Computed values

| compound | space group | system | method | remark | result |
|---|---|---|---|---|---|
| CH3 on the TMM-covered Ru(10-15) surface (2.2 TMM nm⁻²) | - | 1.35 nm² cell, tmm: trimethylenemethane | r2SCAN+rVV10//rev-vdW-DF2 | the same calculation in rev-vdW-DF2 missed its lab check on clean surfaces; the layer rearranges into a lower form than its reference; the layer has a lower arrangement that the search missed; the search may have missed a lower arrangement of the layer | ΔE_ads (negative for stable adsorption) -2.39 eV; E_ads − E_ads(clean surface), positive if weaker 0.21 eV |
| AlRh | Pm-3m, no. 221 | Au_Al | RPBE on r2SCAN geometries | not checked against measurements | dissolution energy of Au with elemental bulk Au and Al as reference states 2.26 eV |
| reaction MoCpCl2* → MoCpCl* + Cl* on Mo(110) | - | - | harmonic transition-state theory on r2SCAN+rVV10//rev-vdW-DF2 | the same calculation in rev-vdW-DF2 missed its lab check on barriers; an adsorbate's ring lies on the surface, and has nearly left its metal; the saddle has no imaginary mode on a rigid slab; the saddle is mainly another motion than the bond's breaking | lg(k_rev/s⁻¹) at 300 °C, site-normalised, unit coverages 3.5 |
| surface reaction AlCl3(a) → AlCl2(a) + Cl(a) on the Al termination of Al3Ta(110) in the presence of 17.2 preadsorbed Al atoms per nm² | - | 1.4 nm² cell | rev-vdW-DF2 | this method missed its lab check on clean surfaces' barriers; the saddle has no imaginary mode on a rigid slab | activation energy (E_a) relative to the adsorbed reactant state 0.22 eV; transition-state energy referenced to the vapour-phase reactant -0.99 eV; transition-state destabilisation relative to the clean surface, both energies referenced to the gas (positive = less stable) 0.79 eV |
| amorphous Ga-Zn oxide (Ga:Zn = 1:1) | - | Zn atom (with a share of the trapped electrons; neighbours O at 1.93, 2.13 and 2.21 Å; nearest metal Ga at 2.39 Å; 1.84 Å from the defect) at an O vacancy (charge 0; the missing O was bonded to 2 Ga and 1 Zn; nearest metals Ga at 1.4 Å, Zn at 1.8 Å, Ga at 2.0 Å, Zn at 3.1 Å and Zn at 3.2 Å) | HSE06 ΔSCF on r2SCAN geometries | not checked against measurements; a learned potential made the glass | XPS chemical shift ΔE_b of the Zn 2p level relative to its mean in the defect-free film 0.00 eV |
| InAlP2 | P-4m2 | interstitial Cl | G₀W₀@r2SCAN + r2SCAN relaxation energies | a lower state may be missing; a charge may not be stable; not converged with the cell's size; not checked against measurements | transition level ε(+/0) measured from the VBM 1.40 eV; transition level ε(0/−) measured from the VBM 1.40 eV |
| diamond-cubic Ge | Fd-3m, no. 227 | (V_Ge–Ga_Ge) defect complex, at the measured lattice, charge -2, spin 1/2, about Cs symmetry, nucleus: Ge with 4 Ge at 2.45 to 2.47 Å, 4.3 Å from the atom with the most spin, mean of 2 alike | DD-PBE0 on HSE06 geometries | probably depends on the cell's size; sensitive to the k-mesh | N↑ − N↓ in the atom's Voronoi cell 0.031 electrons |
| Ni2Si | Pnma | interstitial S, another low site, S next to 4 Ni and 2 Si, host Si displaced off the lattice sites, 1.04 Å from the nearest ideal Si site | r²SCAN | not checked against measurements; the small cell strains the interstitial, raising its energy | ZPE-uncorrected site energy measured from the r2SCAN-preferred sulfur site (coordination of 4 Ni and 2 Si) 0.16 eV |
| α-cristobalite SiO2(101) with 4.9 Q³ silanols/nm² | - | O atom (in C10H10LaO3; bonded to O and C; one of 2 alike) of the adsorbed product of the step O-La(C5H5)2* + O3 → O-La(C5H5)(C5H5O3)* (earlier: LaCp3 binds at O-H and loses Cp as CpH), coverage 0.61 per nm² | HSE06 ΔSCF on r2SCAN+rVV10 geometries | its lab check passed, but had no case like this; the product may have lower forms; less sure, as electrons probably drifted into a level that the hole pulls down | O 1s core-level binding energy (CLBE, from the surface's pre-adsorption vacuum level, aligned to one measured peak) 538.60 eV; O 1s relative binding energy (substrate line set to zero) 0.65 eV |
| β-Si3N4(0001) surface terminated with 6.0 NH2 and 6.0 NH per nm² | - | band of the symmetric C-H stretch of CH3 bonded to N (3 modes per cell) at the reacting site before the step N-Hf(NH2)(NMe2)2* + NH3 → N-Hf(NH2)2(NMe2)* + HNMe2 (earlier: Hf(NMe2)4 binds at N-H and loses NMe2 as HNMe2, then NH3 replaces the grafted group's NMe2 with NH2, releasing HNMe2), 1.5 nm² cell | PBEsol | not checked against measurements | absolute IR intensity A per cell (E-field perpendicular to the surface) 61 km/mol |
| O vacancy with added NH near the interface of nitrided SiO2 on the polar faces of 4H-SiC | - | 0.9 Å into the amorphous SiO2 from interface 1, the Si face, (0001), of 4H-SiC against nitrided SiO2 | TASK | one site in one model; a metastable level in HSE06; the passivant doesn't stay bonded at the defect; the same calculation in HSE06 missed its lab check | ε(-1/-2) − E_VBM, 4H-SiC 1.99 eV |
| B4 OZn | - | Rh_Zn, charge +1, spin 1, about C3v symmetry, nucleus: O with 3 Zn at 2.01 Å and 1 Rh at 2.07 Å, 2.07 Å from the atom with the most spin | r2SCAN on HSE06 geometries | in a test radical the isotropic part was over 25% off the all-electron value | ¹⁷O A_iso -1.06 MHz; A_dip(¹⁷O) (A∥ = A_iso + 2A_dip) 1.70 MHz |